| crystal | case | functional | remark | result |
|---|---|---|---|---|
| the gas-phase dissociative ionization e⁻ + InCpCl2 → InCl2 + Cp⁺ + 2 e⁻ | - | B2GP-PLYP-D3(BJ)//ωB97X-D3(BJ) | not checked against measurements | thermochemical threshold at 0 K 10.49 eV |
| reaction Ru(EtCp)2* → Ru(EtCp)* + (EtCp)* on Ru(10-15) precovered with 1.2 (EtCp) per nm² | 1.69 nm² cell | RPBE//rev-vdW-DF2 | the top lies below the separated reactants or products | E_a,app (from the gas-phase reactant) 0.66 eV; ΔE_a,app (covered − clean), with gas-phase reference states 0.37 eV |